At the r²SCAN ΔSCF on r²SCAN+rVV10 geometries level, an N atom (in a molecule with no bond to the surface; bonded to 2 C and Si; accepting an H bond from O) of intact adsorbed SiH(NMe2)3 on silanol-terminated SiO2 (α-cristobalite, (101) face) with 4.9 single ≡Si–OH sites per nm² (0.61 nm⁻² coverage) (remark: not checked against measurements) shows a core-level N 1s binding-energy shift (relative to N bonded to 2 C and Si in gaseous SiH(NMe2)3) of 0.36 eV, an initial-state part of the N 1s shift (relative to N bonded to 2 C and Si in gaseous SiH(NMe2)3) of 1.07 eV and a final-state (screening) part of the N 1s shift (relative to N bonded to 2 C and Si in gaseous SiH(NMe2)3) of -0.71 eV.

According to r²SCAN ΔSCF on r²SCAN+rVV10 geometries, an N atom (bonded to 2 C and Zr, and to Hf of the surface; one of 2 alike) of intact adsorbed Zr(NMe2)4 on hydroxylated m-HfO2(-111) slab with 2.3 singly coordinated and 2.3 bridge-bonded OH groups per nm² of surface (0.76 nm⁻² coverage) (remark: not checked against measurements; at best metastable, as a reacted form is lower) has a core-level N 1s binding-energy shift (relative to N bonded to 2 C and Zr in gaseous Zr(NMe2)4) of -0.09 eV, an initial-state part of the N 1s shift (relative to N bonded to 2 C and Zr in gaseous Zr(NMe2)4) of 1.03 eV and a final-state (screening) part of the N 1s shift (relative to N bonded to 2 C and Zr in gaseous Zr(NMe2)4) of -1.12 eV.

At the PBEsol ΔSCF on HSE06 geometries level, an N atom (bonded to 1 Si at 1.88 Å, 1 Al at 1.89 Å and 2 Ga at 1.98 to 2.04 Å; 5.2 Å from the defect's centre; 0.7 Å into the Al0.25Ga0.75N from the interface at the N face (000-1) of Al0.25Ga0.75N) at an N vacancy (charge -1; 1.8 Å into the amorphous Si3N4 from the interface at the N face (000-1) of Al0.25Ga0.75N) in a stack of Si3N4 on polar Al0.25Ga0.75N surfaces (remark: atoms' shifts narrowly missed their lab check; one small model of the interface) shows a core-level N 1s binding-energy shift (relative to the mean line inside the Al0.25Ga0.75N without the defect) of 0.46 eV, an initial-state part of the N 1s shift (relative to the mean line inside the Al0.25Ga0.75N without the defect) of 0.42 eV and a final-state (screening) part of the N 1s shift (relative to the mean line inside the Al0.25Ga0.75N without the defect) of 0.04 eV.

At the PBEsol ΔSCF on r²SCAN+rVV10 geometries level, an N atom (in C4H13N2OTi; bonded to 2 C and Ti; one of 2 alike) of the adsorbed product of the step O-Ti(NMe2)3* + H2O → O-Ti(NMe2)2(OH)* + HNMe2 (earlier: Ti(NMe2)4 binds at O-H and loses NMe2 as HNMe2) on hydroxylated anatase TiO2(001), with 4.7 terminal OH per nm² (coverage 0.78 per nm²) (remark: not checked against measurements; the real surface's full reconstruction is left out; the product may have lower forms) shows a core-level N 1s binding-energy shift (relative to N bonded to 2 C and Ti in gaseous Ti(NMe2)4) of 0.06 eV.

At the r²SCAN ΔSCF on r²SCAN+rVV10 geometries level, a surface N atom (bonded to 2 H and Al; accepting 3 H bonds from N, donating 2 H bonds to N; level with the surface's top heavy atom; one of 9 alike) of AlN(0001) with 75% NH2 and 25% NH3 on the top-layer Al sites (remark: its lab check passed, but had no case like this; the slab has an unscreened polarization field; the slab's own field lowers the top's lines by roughly 0.55 eV against the substrate's) shows a core-level N 1s binding-energy shift (relative to the substrate's own line) of 0.80 eV and an initial-state part of the N 1s shift (relative to the substrate's own line) of -0.11 eV.

At the r²SCAN ΔSCF level, N on the Ga site in GaN (charge 0, atom: N with 3 Ga at 1.84 Å, 2.7 Å from the defect) (remark: such values missed their lab check) shows a core-level N 1s binding-energy shift (relative to the perfect crystal) of -1.73 eV, an initial-state part of the N 1s shift (relative to the perfect crystal) of -1.76 eV and a final-state (screening) part of the N 1s shift (relative to the perfect crystal) of 0.03 eV.

At the PBEsol ΔSCF on r²SCAN+rVV10 geometries level, an N atom (in C2H6N; bonded to 2 C, and to Al of the surface) of the adsorbed product of the step Hf(NMe2)4 → Hf(NMe2)3* + NMe2* on bare Al(111) (coverage 0.91 per nm²) (remark: not checked against measurements; the product may have lower forms) shows a core-level N 1s binding-energy shift (relative to N bonded to 2 C and Hf in gaseous Hf(NMe2)4, after adding the adsorbate-free surface's work function) of -1.21 eV.

According to r²SCAN ΔSCF on r²SCAN+rVV10 geometries, an N atom (bonded to 3 Si, and to Si of the surface) of intact adsorbed trisilylamine on uncovered (111) face of CoSi2 with a terminal silicon–cobalt–silicon trilayer (0.91 nm⁻² coverage) (remark: not checked against measurements; at best metastable, as a reacted form is lower) has a core-level N 1s binding-energy shift (relative to N bonded to 3 Si in gaseous SiH3(NSi2H6), after adding the adsorbate-free surface's work function) of 0.08 eV, an initial-state part of the N 1s shift (relative to N bonded to 3 Si in gaseous SiH3(NSi2H6), after adding the adsorbate-free surface's work function) of 2.68 eV and a final-state (screening) part of the N 1s shift (relative to N bonded to 3 Si in gaseous SiH3(NSi2H6), after adding the adsorbate-free surface's work function) of -2.60 eV.

At the PBEsol ΔSCF on r²SCAN+rVV10 geometries level, an N atom (bonded to N, and to Ti of the surface) of intact adsorbed N2O on bare TiN(100) surface (0.86 nm⁻² coverage) (remark: not checked against measurements; at best metastable, as a reacted form is lower) shows a core-level N 1s binding-energy shift (relative to N bonded to N in gaseous N2O, after adding the adsorbate-free surface's work function) of -7.80 eV.

According to HSE06 ΔSCF, an N atom (bonded to 1 H at 1.01 Å and 2 Si at 1.71 to 1.75 Å; 5.1 Å from the defect's centre; 2.9 Å into the amorphous Si3N4 from the interface) at an N vacancy (charge -1; 5.8 Å into the amorphous Si3N4 from the interface) in a stack of SiO2-covered Si3N4 (remark: atoms' shifts narrowly missed their lab check; one small model of the interface) has a core-level N 1s binding-energy shift (relative to the mean line inside the amorphous Si3N4 without the defect) of 0.22 eV.

At the PBEsol ΔSCF on r²SCAN+rVV10 geometries level, an N atom (bonded to 2 C and Si, and to Si of the surface) of intact adsorbed SiH3(NEt2) on unpassivated silicon (100) in the p(2×2) tilted-dimer structure (0.85 nm⁻² coverage) (remark: not checked against measurements; at best metastable, as a reacted form is lower) shows a core-level N 1s binding-energy shift (relative to N bonded to 2 C and Si in gaseous SiH3(NEt2)) of 0.81 eV.

At the r²SCAN ΔSCF on r²SCAN+rVV10 geometries level, an N atom (in C2H6N; bonded to 2 C, and to 2 Co of the surface) of the adsorbed product of the step SiMe3* → SiMe2* + Me* (earlier: SiMe3(NMe2) dissociates at its bond to NMe2) on bare Co(0001) (coverage 1.19 per nm²) (remark: not checked against measurements; the product may have lower forms) shows a core-level N 1s binding-energy shift (relative to N bonded to 2 C and Si in gaseous SiMe3(NMe2), after adding the adsorbate-free surface's work function) of -0.79 eV, an initial-state part of the N 1s shift (relative to N bonded to 2 C and Si in gaseous SiMe3(NMe2), after adding the adsorbate-free surface's work function) of 2.33 eV and a final-state (screening) part of the N 1s shift (relative to N bonded to 2 C and Si in gaseous SiMe3(NMe2), after adding the adsorbate-free surface's work function) of -3.12 eV.

At the PBEsol ΔSCF on r²SCAN geometries level, a pair made of a substitutional As atom and a substitutional N atom in cubic diamond (C) (charge 0, atom: N with 2 C at 1.38 Å and 1 As at 1.70 Å, part of the defect) (remark: such values missed their lab check) shows a core-level N 1s binding-energy shift (relative to N on C's site at charge +1) of -5.26 eV.

At the PBEsol ΔSCF on r²SCAN+rVV10 geometries level, an N atom (in C6H4N3; bonded to 2 N, and to Zr of the surface) of reacted benzotriazole (split into C6H4N3 (on Zr) and H (on O)) on OH-terminated m-ZrO2(-111) (4.5 bridging OH nm⁻²) (0.75 nm⁻² coverage) (remark: not checked against measurements; other products may be lower) shows a core-level N 1s binding-energy shift (relative to N bonded to 2 N in gaseous benzotriazole) of -1.12 eV.

At the PBEsol ΔSCF on r²SCAN+rVV10 geometries level, an N atom (bonded to 2 C, and to Zn of the surface) of intact adsorbed pyridine on clean amorphous InGaZnO4 surface (0.86 nm⁻² coverage) (remark: not checked against measurements; one small patch, and a learned potential made the glass) shows a core-level N 1s binding-energy shift (relative to N bonded to 2 C in gaseous pyridine) of 1.36 eV.

At the PBEsol ΔSCF on r²SCAN+rVV10 geometries level, an N atom (bonded to 2 C and Zr, and to 2 Mo of the surface) of intact adsorbed Zr(NMe2)4 on Mo(110) with one threefold-site O atom per two top-layer Mo atoms (2×1 periodicity) (0.89 nm⁻² coverage) (remark: not checked against measurements; partly dissociated, with a bond stretched by over 18%) shows a core-level N 1s binding-energy shift (relative to N bonded to 2 C and Zr in gaseous Zr(NMe2)4, after adding the adsorbate-free surface's work function) of 0.80 eV.